Calculated properties

When As substituting for S in Na3AuS2 (R-3c) (25% As) is calculated with HSE, the theoretical largest gap near EF is 2.056 eV, the theoretical energy separation between the highest filled and lowest empty states is 0.000 eV, the net spin magnetization integrated over the cell is 1 μB and the largest on-site spin moment is 0.325 μB.